Simulation summary

[r2SCAN meta-GGA] BeAg₂F₄ [I4̄2m, tetragonal]: strong-absorption onset (α = 10 μm⁻¹) = 5.019 eV, spectral reflectance at 589 nm = 6.007 %, 589 nm refractive index = 1.649, optical extinction coefficient at a wavelength of 589 nm = 0.002, 193 nm refractive index = 1.749, optical extinction coefficient at a wavelength of 193 nm = 0.529
[DFT (PBEsol)] Cs₂CdPH [P2₁/m, monoclinic]: strong-absorption onset (α = 10 μm⁻¹) = 1.811 eV, spectral reflectance at 589 nm = 27.92 %, 589 nm refractive index = 3.091, optical extinction coefficient at a wavelength of 589 nm = 0.644, 193 nm refractive index = 1.164, optical extinction coefficient at a wavelength of 193 nm = 1.123
[r2SCAN+rVV10] Hf₂Zr₂S₇Se [P3m1, trigonal]: strong-absorption onset (α = 10 μm⁻¹) = 1.893 eV, spectral reflectance at 589 nm = 36.68 %, 589 nm refractive index = 3.785, optical extinction coefficient at a wavelength of 589 nm = 1.006, 193 nm refractive index = 2.300, optical extinction coefficient at a wavelength of 193 nm = 1.980
[LAK] bismuth niobate (BiNbO₄) [C2/c, monoclinic] (remark: doubtful: this method may have relaxed the cell to another structure than the given one): strong-absorption onset (α = 10 μm⁻¹) = 3.738 eV, spectral reflectance at 589 nm = 17.95 %, 589 nm refractive index = 2.470, 193 nm refractive index = 2.489, optical extinction coefficient at a wavelength of 193 nm = 1.452
[MS0] HfO₃ [Cmcm, orthorhombic], (010) plane strained biaxially by +0.5%: strong-absorption onset (α = 10 μm⁻¹) = 6.441 eV, spectral reflectance at 589 nm = 11.49 %, 589 nm refractive index = 2.026, optical extinction coefficient at a wavelength of 589 nm = 0.000, 193 nm refractive index = 2.659, optical extinction coefficient at a wavelength of 193 nm = 0.147
[TASK] lead telluride (PbTe) [P6₃/mmc, hexagonal], ε_[0001] = +1%, uniaxial: strong-absorption onset (α = 10 μm⁻¹) = 2.312 eV, spectral reflectance at 589 nm = 42.76 %, 589 nm refractive index = 4.777, optical extinction coefficient at a wavelength of 589 nm = 0.085, 193 nm refractive index = 0.678, optical extinction coefficient at a wavelength of 193 nm = 2.181; vs measured: unstrained PbTe (Fm-3m): refractive index 5.63 (long-wavelength electronic limit)
[MGGAC] aluminum tetraoxycarbide (Al₄CO₄) [Cmc2₁, orthorhombic], +4.5% [010]/[100] shear strain: strong-absorption onset (α = 10 μm⁻¹) = 5.978 eV, spectral reflectance at 589 nm = 7.503 %, 589 nm refractive index = 1.754, optical extinction coefficient at a wavelength of 589 nm = 0.000, 193 nm refractive index = 2.189, optical extinction coefficient at a wavelength of 193 nm = 0.242; vs measured: unstrained Al4CO4 (orthorhombic): refractive index 2.01 (at 589 nm, greatest principal value)
[r2SCAN meta-GGA] Ca2OsBiO6 [R-3], -3% biaxial strain in the (0001) plane: strong-absorption onset (α = 10 μm⁻¹) = 1.775 eV, spectral reflectance at 589 nm = 21.41 %, 589 nm refractive index = 2.525, optical extinction coefficient at a wavelength of 589 nm = 0.652, 193 nm refractive index = 1.940, optical extinction coefficient at a wavelength of 193 nm = 1.253
[HSE06+D3] krypton (Kr) [Fm3̄m, cubic], at 2 gigapascals: strong-absorption onset (α = 10 μm⁻¹) = 9.508 eV, spectral reflectance at 589 nm = 3.883 %, 589 nm refractive index = 1.491, optical extinction coefficient at a wavelength of 589 nm = 0.000, 193 nm refractive index = 1.590, optical extinction coefficient at a wavelength of 193 nm = 0.000; vs measured: Kr (solid, Fm-3m) at ambient pressure: refractive index 1.367 (at 589 nm, 67 K)
[HSE06 hybrid DFT] Ba₅As₂OSe [P4/mmm, tetragonal]: strong-absorption onset (α = 10 μm⁻¹) = 2.145 eV, spectral reflectance at 589 nm = 27.45 %, 589 nm refractive index = 3.143, optical extinction coefficient at a wavelength of 589 nm = 0.405, 193 nm refractive index = 1.527, optical extinction coefficient at a wavelength of 193 nm = 1.393
[SCAN+rVV10] Sn₃PbO₈ [Pm, monoclinic]: strong-absorption onset (α = 10 μm⁻¹) = 2.612 eV, spectral reflectance at 589 nm = 18.21 %, 589 nm refractive index = 2.455, optical extinction coefficient at a wavelength of 589 nm = 0.264, 193 nm refractive index = 1.952, optical extinction coefficient at a wavelength of 193 nm = 0.643
[r2SCAN meta-GGA] BaSiO3 [P212121], -1.2% biaxial strain in the (001) plane: strong-absorption onset (α = 10 μm⁻¹) = 6.613 eV, spectral reflectance at 589 nm = 7.070 %, 589 nm refractive index = 1.724, optical extinction coefficient at a wavelength of 589 nm = 0.000, 193 nm refractive index = 2.137, optical extinction coefficient at a wavelength of 193 nm = 0.097; vs measured: unstrained BaSiO3 (P212121): refractive index 1.67
[rMS-RPBEl] CsKSe [P4/nmm, tetragonal]: strong-absorption onset (α = 10 μm⁻¹) = 3.484 eV, spectral reflectance at 589 nm = 11.34 %, 589 nm refractive index = 2.015, optical extinction coefficient at a wavelength of 589 nm = 0.000, 193 nm refractive index = 1.149, optical extinction coefficient at a wavelength of 193 nm = 0.971
[mBJ] PbSnMgTe₃ [C2, monoclinic]: strong-absorption onset (α = 10 μm⁻¹) = 1.401 eV, spectral reflectance at 589 nm = 54.99 %, 589 nm refractive index = 5.442, optical extinction coefficient at a wavelength of 589 nm = 2.620, 193 nm refractive index = 1.349, optical extinction coefficient at a wavelength of 193 nm = 2.082
[r2SCAN-L] BaZn₂As₂ [P3̄m1, trigonal], (0001) biaxial strain, ε_∥ = +2%, ε_⊥ = 0: strong-absorption onset (α = 10 μm⁻¹) = 1.571 eV, spectral reflectance at 589 nm = 41.52 %, 589 nm refractive index = 3.945, optical extinction coefficient at a wavelength of 589 nm = 1.590, 193 nm refractive index = 1.019, optical extinction coefficient at a wavelength of 193 nm = 2.138
[HSE06 hybrid DFT] Bi₂SiN₂O₂ [P3̄m1, trigonal], using the Bi₂CN₂O₂ cell parameters: strong-absorption onset (α = 10 μm⁻¹) = 2.037 eV, spectral reflectance at 589 nm = 28.64 %, 589 nm refractive index = 3.203, optical extinction coefficient at a wavelength of 589 nm = 0.538, 193 nm refractive index = 2.563, optical extinction coefficient at a wavelength of 193 nm = 1.570
[DFT (PBEsol)] Tl₄CdHgSi₂Se₈ [P4̄2m, tetragonal], using the Tl₄CdHgSi₂Te₈ cell parameters: strong-absorption onset (α = 10 μm⁻¹) = 1.700 eV, spectral reflectance at 589 nm = 32.23 %, 589 nm refractive index = 3.360, 193 nm refractive index = 1.620, optical extinction coefficient at a wavelength of 193 nm = 1.908
[HSE06 hybrid DFT] BeO [P42/mnm]: strong-absorption onset (α = 10 μm⁻¹) = 9.864 eV, spectral reflectance at 589 nm = 5.700 %, 589 nm refractive index = 1.627, optical extinction coefficient at a wavelength of 589 nm = 0.000, 193 nm refractive index = 1.720, optical extinction coefficient at a wavelength of 193 nm = 0.000; vs measured: BeO (hexagonal, P63mc): refractive index 1.72 (at 589 nm)
[M11] Tl₂HfBr₅I [I4mm, tetragonal]: strong-absorption onset (α = 10 μm⁻¹) = 8.757 eV, spectral reflectance at 589 nm = 7.996 %, 589 nm refractive index = 1.788, optical extinction coefficient at a wavelength of 589 nm = 0.000, 193 nm refractive index = 1.994, optical extinction coefficient at a wavelength of 193 nm = 0.000
[DFT (PBEsol)] SnPbMg2Se2Te2 [P3m1], -3% biaxial strain in the (0001) plane, other dimensions held: strong-absorption onset (α = 10 μm⁻¹) = 1.965 eV, spectral reflectance at 589 nm = 39.57 %, 589 nm refractive index = 4.274, optical extinction coefficient at a wavelength of 589 nm = 0.689, 193 nm refractive index = 1.338, optical extinction coefficient at a wavelength of 193 nm = 2.018
[optPBE-vdW] SrAg₂SnS₃Se [P2₁, monoclinic]: strong-absorption onset (α = 10 μm⁻¹) = 2.048 eV, spectral reflectance at 589 nm = 29.67 %, 589 nm refractive index = 3.303, optical extinction coefficient at a wavelength of 589 nm = 0.518, 193 nm refractive index = 1.803, optical extinction coefficient at a wavelength of 193 nm = 1.944
[DFT (PBEsol)] Ca3SnF2 [Cmcm], at 1 GPa: strong-absorption onset (α = 10 μm⁻¹) = 1.400 eV, spectral reflectance at 589 nm = 42.88 %, 589 nm refractive index = 2.718, optical extinction coefficient at a wavelength of 589 nm = 2.282, 193 nm refractive index = 0.831, optical extinction coefficient at a wavelength of 193 nm = 1.302
[r2SCAN meta-GGA] cubic antiperovskite Ca₃GeO, (001) plane strained biaxially by +2%: strong-absorption onset (α = 10 μm⁻¹) = 1.093 eV, spectral reflectance at 589 nm = 35.53 %, 589 nm refractive index = 3.339, optical extinction coefficient at a wavelength of 589 nm = 1.374, 193 nm refractive index = 1.191, optical extinction coefficient at a wavelength of 193 nm = 1.491
[r2SCAN meta-GGA] CeNiPb [P63/mmc] (remark: doubtful: so small a gap may close between the k-points): strong-absorption onset (α = 10 μm⁻¹) = 0.288 eV, spectral reflectance at 589 nm = 51.94 %, 589 nm refractive index = 2.839, optical extinction coefficient at a wavelength of 589 nm = 2.982, 193 nm refractive index = 1.391, optical extinction coefficient at a wavelength of 193 nm = 2.292